We ran r²SCAN on r²SCAN+rVV10 geometries on an S atom (in C2H5S; bonded to C, and to Al of the surface; accepting 2 H bonds from O) of the adsorbed product of the step OH* + EtSH → SEt* + H2O on hydroxylated α-Al2O3(0001) termination with 15.3 μ-OH/nm² (surface concentration Γ = 0.73 nm⁻²) (remark: the product may have lower forms) and found that its Bader charge of S (ground state) is -0.71 e, its Bader charge of S (with the core hole, counting its charge) is -0.38 e and its adsorbate's gain of Bader electrons with the core hole (which overstates the charge transfer) is 0.23.
We ran r²SCAN+rVV10 on monoclinic P21/c HfO2 doped with 6.25% Te on the cation sites (0 GPa, Hf30Te2O64 quasirandom supercell, single configuration) and found that its mean Bader charge of Te is 2.49 e, its mean Bader charge of Hf is 2.73 e and its mean Bader charge of O is -1.35 e.
When Ga-doped wurtzite Al0.75Sc0.25N with Ga on 8.33% of cation sites (Al32Sc12Ga4N48 SQS (one configuration), (0001) film strained biaxially by -3%, homogeneous +P to -P or reverse switching through the layered hexagonal structure) is calculated with r2SCAN, the spontaneous polarization (half the charge switched along c) is 134.8 μC/cm².
When the reaction MoF6 → MoF5* + F* at a full inhibitor layer of 3-hexyne (bound by hexyne → C6H9* + ½ H2; 3.4 per nm²) on bare W(110) surface (cell footprint 1.48 nm²) is calculated with rev-vdW-DF2//r²SCAN+rVV10 (remark: not checked against measurements; from a constrained structure, not a true saddle; its electronic state is in doubt; the adsorbed precursor is ionized, so this holds only at about one per cell), the activation barrier (from the adsorbed state) is 0.71 eV.
We ran RPBE//rev-vdW-DF2 on CH3C(CH2)(CH3)N(a) → CH3C(CH3)N(a) + CH2(a) on the molybdenum (110) surface and found that its activation barrier from the adsorbed reactant is 0.59 eV.
When Pd replacing Hf in baddeleyite-type hafnia (spin-polarized, total moment 1 μB at charge state +1 and 0 μB at charge state 0) is calculated with DD-r²SCAN (remark: such values missed their lab check), the relaxation energy (charge +1, from the geometry of charge 0) is 1.05 eV, the Huang Rhys factor (charge +1, from the geometry of charge 0) is 34, the effective phonon energy (charge +1, along the +1/0 configuration coordinate) is 25 meV, the relaxation energy (charge 0, from the geometry of charge +1) is 1.08 eV, the Huang Rhys factor (charge 0, from the geometry of charge +1) is 33 and the effective phonon energy (charge 0, along the +1/0 configuration coordinate) is 27 meV.
We ran DD-RSH-CAM on W replacing Ca in calcium fluoride (Fm-3m) and found that its emission width at 300 K (electron capture at charge +3) is 1.09 eV.
When the reaction Rh(MeCp)(chd)(g) + 12 NH3(g) → Rh(s) + 12 HCN(g) + 39/2 H2(g) (chd: 1,3-cyclohexadiene) is calculated with r²SCAN+rVV10//rev-vdW-DF2 (remark: this method missed its lab check, putting depositions too far uphill), the electronic reaction energy is 28.35 eV, the reaction free energy with each gas at 1 bar (200 °C) is 11.91 eV, the reaction free energy with each gas at 1 bar (300 °C) is 9.42 eV and the reaction free energy with each gas at 1 bar (400 °C) is 6.88 eV.
When a 5-atom Nb cluster on Ru(0001) (lowest form found, unreacted with the surface) is calculated with PBEsol (remark: the same calculation in r2SCAN+rVV10 missed its lab check), the binding energy per atom against isolated adatoms (positive if bound) is -0.12 eV, the energy to detach one atom as an isolated adatom is -0.12 eV, the energy per atom relative to the bulk metal is 0.17 eV and the energy to split into adsorbed clusters of 3 and 2 atoms is -0.22 eV.
When the gas-phase reaction Sn(OMe)4 → SnH(OMe)3 + HCHO is calculated with transition-state theory on ωB97M(2)//PBE0-D3(BJ) (remark: not checked against measurements), the log10 of the high-pressure rate constant in s⁻¹ (200 °C) is -10.9, the log10 of the high-pressure rate constant in s⁻¹ (300 °C) is -6.6 and the log10 of the high-pressure rate constant in s⁻¹ (400 °C) is -3.7.
We ran rev-vdW-DF2 on the WSSe/WSe2 heterobilayer with AbA CbC stacking (top layer Se-W-S from the bottom up) (registry given bottom first, anions in caps, strained to a shared lattice constant a) (remark: not checked against measurements) and found that its electrostatic potential step (vacuum above minus below) is -704.4 mV, its interlayer shear mode of rigid layers is 9.5 cm-1 and its interlayer breathing mode of rigid layers is 24.0 cm-1.
We ran HSE06 ΔSCF on r²SCAN+rVV10 geometries on a Cl atom (in Cl2Hf; bonded to Hf, and to Zn of the surface; one of 2 alike) of the adsorbed product of the step HfCl3* → HfCl2* + Cl* (earlier: HfCl4 dissociates at its bond to Cl) on clean wurtzite ZnO(10-10) (surface concentration Γ = 0.75 nm⁻²) (remark: its lab check passed, but had no case like this; the product may have lower forms) and found that its core-level Cl 2p3/2 binding energy (from the vacuum level of the adsorbate-free surface, calibrated to one measured line) is 204.10 eV.
When the gas-phase reaction Cd(OMe)2 → CdH(OMe) + HCHO is calculated with PBE0-D3(BJ), the magnitude of the transition state's imaginary frequency is 651 cm-1, the C-H distance in the transition state (breaking bond) is 1.506 Å, the Cd-O distance in the transition state (breaking bond) is 2.281 Å and the Cd-H distance in the transition state (forming bond) is 1.810 Å.
When a Ga atom (bonded to 5 O; 3.88 Å from the defect) at an O vacancy holding one H (charge -1; as H on metal; the missing O was bonded to 1 In, 1 Ga and 2 Zn; nearest metals In at 1.8 Å, Zn at 2.0 Å, Zn at 2.3 Å, Ga at 2.7 Å and Ga at 3.5 Å) in amorphous In-Ga-Zn oxide (In:Ga:Zn = 2:1:1) is calculated with r2SCAN (remark: not checked against measurements; a learned potential made the glass; it may ionize in a larger cell; metals trap two of the electrons, and in HSE06 such forms are almost never as stable as charge +1; without the cell's charged background, about 0.2 eV higher per unit of positive charge; with the core hole its sign may differ), the initial-state Ga 1s binding-energy shift (relative to its element's mean in the defect-free film) is -0.03 eV and the initial-state Ga 1s binding-energy shift (relative to the same atom without the defect) is 0.06 eV.
When the cleavage of the Hf-O bond in Hf(OH)3-OSi(OH)3 (a model cluster for Hf silicate) by aqueous HCl (3 extra explicit H2O, [preassociated etchant] = 1 M, via initial coordination of the entering group to the metal) is calculated with PBE0-D3(BJ)/SMD//B3LYP-D4 (remark: this method missed its lab check; rough, as its top isn't a saddle; the metal has fewer neighbors than in many solids, so may react far more easily than its film; the metal may hold too few waters; ωB97M-V's barriers on metals are below measured ones; forms with a further bridge, which can be much lower, were left out), the Gibbs energy barrier at 25 °C (largest rise from the reactants or any minimum reached first) is 62.9 kJ/mol and the log10 of the Eyring rate per bond in s⁻¹ (25 °C, 1 mol/L of preassociated etchant) is 1.8.
When aqueous Ge-Sn oxidation by CH3CO3H (GeSn cluster model: GeH3-SnH3) (extra explicit H2O: 3, etchant: 1 mol/L, mechanism: one-step oxidation) is calculated with r²SCAN-D4/SMD//B3LYP-D4 (remark: this method missed its lab check; the change with temperature is unreliable; B3LYP-D4 and ωB97M-V disagree, so the saddle may be misplaced), the log10 of the Eyring rate per bond in s⁻¹ (80 °C, 1 mol/L of etchant) is -0.3.
We ran r2SCAN on an In atom (neighbours O at 2.10, 2.11, 2.13, 2.17 and 2.21 Å; nearest metal Zn at 3.16 Å; 5.15 Å from the defect) at an O vacancy holding one H (charge 0; as H on metal; the missing O was bonded to 1 In, 1 Ga and 1 Zn; nearest metals In at 1.9 Å, Zn at 2.0 Å, Ga at 2.3 Å, In at 2.8 Å and In at 3.5 Å) in InGaZnO4 (amorphous) (remark: not checked against measurements; a learned potential made the glass; it may ionize in a larger cell; this method's Ga and In couplings were 30 to 70% too small in two measured radicals; the isotropic part lacks core polarization; this form is never the stable one in HSE06) and found that its isotropic ¹¹⁵In hyperfine coupling is 213 MHz, its principal ¹¹⁵In hyperfine value (smallest in size) is 211 MHz, its principal ¹¹⁵In hyperfine value (middle in size) is 211 MHz and its principal ¹¹⁵In hyperfine value (largest in size) is 216 MHz.
We ran PBE0-D3(BJ)//ωB97X-D3(BJ) on Cl⁻ formation from gaseous ZrClBr3 by electron-induced ion-pair dissociation, leaving ZrBr3⁺ (remark: not checked against measurements) and found that its thermochemical threshold energy at 0 K is 8.95 eV.
When the gas-phase reaction B(NHMe)3 → BH(NHMe)2 + HN=CH2 is calculated with PBE0-D3(BJ) (remark: not checked against measurements), the reaction enthalpy at 298 K is 188.3 kJ/mol and the reaction entropy at 298 K and 1 bar is 168 J/(mol K).
We ran scalar-relativistic PBE0 on an isolated Nb⁰–In⁰ atom pair (lowest electronic state obtained, classical binary collision, repulsive part of the potential only, energy in the centre-of-mass frame) (remark: not checked against measurements) and found that its momentum-transfer cross section (at 100 eV) is 5.24 Å², its momentum-transfer cross section (at 300 eV) is 3.27 Å², its momentum-transfer cross section (at 1000 eV) is 1.84 Å² and its momentum-transfer cross section (at 3000 eV) is 0.994 Å².
We ran ωB97M-V//ωB97X-D3(BJ) on the gas-phase DEA channel MoCl2(NH2) + e⁻ → MoCl2⁻ + NH2 (remark: not checked against measurements) and found that its thermochemical threshold energy at 0 K is 1.28 eV.
We ran TASK on an O vacancy near the interface of amorphous HfO2 on amorphous InGa3Zn2O8 (1.4 Å into the amorphous InGa3Zn2O8 from interface 1) (remark: one site in one model; a metastable level in HSE06; the glass itself may hold the carrier; includes a wider rearrangement of the stack; the same calculation in HSE06 missed its lab check) and found that its transition level above valence band of amorphous InGa3Zn2O8 (+1/0) is 1.84 eV.
We ran DD-PBE0 on HSE06 geometries on a B-vacancy complex (B_C–V_C) in cubic diamond (carbon) (charge 0, spin 1/2, about Cs symmetry, nucleus: C with 3 C at 1.50 to 1.51 Å, 2.67 Å from the atom with the most spin) (remark: may be spin-contaminated) and found that its isotropic ¹³C hyperfine coupling a is -41.9 MHz, its axial ¹³C hyperfine coupling b (A∥ = a + 2b) is -18.9 MHz and its net spin on the atom (in its Voronoi cell) is -0.185 electrons.
When Cl replacing Rh in Rh2Si (rhodium silicide) (Pnma) (Rh site, Wyckoff 4c, nearest neighbor Si, d_NN = 2.39 Å) is calculated with LAK + defect scattering theory (remark: not checked against measurements; another form has nearly the same energy), the residual resistivity in the dilute limit (averaged over directions) is 68.3 μΩ cm per at.%.
When cleavage of the RuBr2(CO)3–CO bond in gas-phase RuBr2(CO)4 is calculated with PBE0-D3(BJ)//ωB97X-D3(BJ) (remark: not checked against measurements), the bond dissociation energy at 0 K is 1.27 eV.
We ran HSE06 on Ge on Y's site in cubic Y2O3 (Ia-3) (in its lowest form at each charge) (remark: not checked against measurements) and found that its change in formation energy at a hydrostatic volume change of -1.5% (charge +1, Fermi level at the valence band top) is -145 meV, its change in formation energy at a hydrostatic volume change of +1.5% (charge +1, Fermi level at the valence band top) is 129 meV, its change in formation energy at -2% biaxial strain in the (001) plane in the most favourable orientation (charge +1, Fermi level at the valence band top) is -229 meV, its change in formation energy at +2% biaxial strain in the (001) plane in the most favourable orientation (charge +1, Fermi level at the valence band top) is 138 meV, its change in formation energy at -1% strain under uniaxial stress along [110] in the most favourable orientation (charge +1, Fermi level at the valence band top) is -52 meV and its change in formation energy at +1% strain under uniaxial stress along [110] in the most favourable orientation (charge +1, Fermi level at the valence band top) is -1 meV.
We ran HISS on a regular C-C bond with added H near the interface of SiO2 on the polar faces of 4H-SiC (model 4) (1.1 Å into the 4H-SiC from interface 1, the Si face, (0001), of 4H-SiC against SiO2) (remark: one site in one model; the defect moves or rebonds away from this site; not checked against measurements) and found that its binding energy (positive if bound) relative to a free H atom (charge -1 before and after) is 3.59 eV and its binding energy (positive if bound) relative to a free H atom (Fermi level at the CBM of 4H-SiC) is 2.59 eV.
We ran harmonic transition-state theory on rev-vdW-DF2 on the reaction MoCp(NH)* + H* → Mo(NH)* + CpH* on Mo/N-terminated β-Mo2N(001) (remark: this method missed its lab check on barriers; the saddle is only one stage's, and another may be higher; the barrier may be too low, as DFT didn't follow the whole path; DFT didn't follow the whole path; the saddle is mainly another motion than the bond's breaking) and found that its log10 of the forward rate constant in s⁻¹ (200 °C, per site at unit coverages) is -13.4, its log10 of the forward rate constant in s⁻¹ (300 °C, per site at unit coverages) is -8.8 and its log10 of the forward rate constant in s⁻¹ (400 °C, per site at unit coverages) is -5.5.
When the aqueous cleavage of the Si-N bond of Si(NHSiH3)F2-NHSiH3 (a cluster model of silicon nitride) by acid hydrolysis with H3O⁺ (3 further explicit waters, etchant at 1 mol/L, an alternative to the lowest path found, associative path) is calculated with PBE0-D3(BJ)/SMD//B3LYP-D4 (remark: this method missed its lab check; ωB97M-V's Si-N barriers are far below those from measured etch rates), the Gibbs energy barrier at 25 °C (largest rise from the reactants or any minimum reached first) is 58.6 kJ/mol.
When the gas-phase reaction Ru(Me-amd)2(CO)2 → Ru(Me-amd)(CO)2 + Me-amd (Me-amd: N,N'-dimethylacetamidinate) is calculated with CCSD(T)//PBE0-D3(BJ) (remark: not checked against measurements; the program warned about an electronic state), the reaction enthalpy at 298 K is 335.7 kJ/mol.
We ran r²SCAN+rVV10 on the reaction Si-N + H2O → Si-OH + H-N of one molecule with one Si-N bond in hydrogenated amorphous silicon carbonitride (SiCN:H) with 39% H (modelled as Si36N22C28H54) (at one 1.79 Å bond picked for a low product, with the attacked Si bonded to 4 N, and the leaving N to 3 Si at angles of 112° and 127° to the bond) (remark: this method missed its lab check on reaction energies; the glass is a bond-switching model) and found that its reaction energy (from the free gas and the empty glass, negative if favourable) is -1.74 eV.
We ran scalar-relativistic r²SCAN on an isolated pair of neutral Xe and Lu atoms (lowest electronic state found, relative to the separate atoms) (remark: not checked against measurements) and found that its interaction energy (0.4 Å apart) is 8303.9 eV, its interaction energy (0.45 Å apart) is 5710.6 eV, its interaction energy (0.5 Å apart) is 4057.8 eV, its interaction energy (0.6 Å apart) is 2203.4 eV, its interaction energy (0.7 Å apart) is 1256.1 eV and its interaction energy (0.8 Å apart) is 743.3 eV.